Simulation summary

crystal	space group	method	result	experiment
Y₂C₂Se	No. 12	r2SCAN+rVV10, for the best-conducting or the mean polarisation	energy of the lowest plasmon for the best-conducting or the mean polarisation 2.67 eV	-
beta-silver bismuth selenide	-	DFT (r2SCAN)	formation energy -0.32 eV/atom	AgBiSe2 (P-3m1): formation enthalpy = -94.1 kJ/mol (298 K, EMF)
Na2TeO3	P21/c	r2SCAN+rVV10	formation energy -1.67 eV/atom	formation enthalpy = -1003 kJ/mol
Sr₂Cd₂As₃	No. 12	hybrid DFT (HSE06)	calculated least direct gap 0.84 eV	-
RbTlAl₂Te₄	No. 97	hybrid DFT (HSE06)	calculated least direct gap 2.91 eV	-
Ta₂ReTc	No. 225	phonons alone in PBEsol, at 300 K, with spin-orbit coupling	phonon-limited resistivity at 300 K, with spin-orbit coupling 4.91 μΩ cm; mean free path of electrons at 300 K, with spin-orbit coupling 39.7 nm	-
NaPaKr₂Cl₆	No. 164	r2SCAN+rVV10	density 3.19 g/cm³; energy above competing phases 41 meV/atom; cohesive energy 3.32 eV/atom	-
Ba₃N₂H₄	No. 166	r2SCAN+rVV10	hole mass in the heaviest direction 2.19 mₑ; holes' distance to the next band at their edge 0.38 eV; electrons' least distance to the next band, among the states near their edge 1.23 eV; holes' least distance to the next band, among the states near their edge 0.05 eV; limited density-of-states mass of the electrons 2.52 mₑ	-
GdIr₄B₄	No. 86	DFT (r2SCAN)	density 13.99 g/cm³; energy above competing phases -30 meV/atom; cohesive energy 6.98 eV/atom; states at Fermi level 0.23 per eV per atom	-
Li₂AuI₃	No. 21	hybrid DFT (HSE06)	calculated band gap 3.37 eV	-
LaCu₃Ga₂	No. 65	DFT (r2SCAN)	net magnetic moment 0.00 μB/atom	-
Ga2SnI4	C2/m	r2SCAN+rVV10	net magnetic moment 0.00 μB/atom	-
Li2PdAu	P4/mmm	DFT (PBEsol)	phonon-limited resistivity at 300 K along the best direction, with spin-orbit coupling 3.71 μΩ cm; ratio of the highest to the lowest resistivity by direction, with spin-orbit coupling 1.71; phonon-limited resistivity at 77 K by Ziman's formula, with spin-orbit coupling 0.71 μΩ cm; rise of the phonon-limited resistivity with temperature at 300 K, with spin-orbit coupling 0.379 % per K; Drude lifetime of the electrons at 300 K, with spin-orbit coupling 24.8 fs; plasma energy in PBEsol, with spin-orbit coupling 6.77 eV	-
Ba₃Cu	No. 187	DFT (r2SCAN)	density 3.84 g/cm³; cohesive energy 2.39 eV/atom	-
Bi2TaO4(AsO4)	I-4	DFT (r2SCAN)	net magnetic moment 0.00 μB/atom	-
NaAsTe₂	No. 15	DFT (r2SCAN)	formation energy -0.44 eV/atom	-
Na₂CrSe₂	No. 72	r2SCAN+rVV10	formation energy -0.97 eV/atom	-
Sc₂Ni₂Sn	No. 71	DFT (r2SCAN)	formation energy -0.57 eV/atom	-
Hg₃AsBr₃	No. 164	HSE06+D3	volume 29.1 Å³/atom	-
Mg₃Pd₂Bi	No. 123	DFT (r2SCAN)	volume 19.4 Å³/atom	-
K16Si7O12	P-43n	DFT (r2SCAN)	calculated Kane energy of the transition across the least direct gap 0.34 eV	-
YbZn₂Ga₂	No. 139	DFT (r2SCAN)	net magnetic moment 0.00 μB/atom	-
cubic magnesium silicide	-	a calculation of effective masses (r2SCAN on HSE06's structure, without spin-orbit coupling)	mean hole mass 0.38 mₑ; density-of-states mass of the electrons 0.61 mₑ; electron mass in the lightest direction 0.29 mₑ; electron mass in the heaviest direction 0.29 mₑ; electrons' distance to the next band at their edge 0.33 eV; density-of-states mass of the holes 1.89 mₑ	hole mass = 0.87 m_e, electron mass = 0.46 m_e (density-of-states)
SrCaCdSb₂	No. 36	hybrid DFT (HSE06)	calculated least direct gap 1.09 eV; density 5.09 g/cm³	-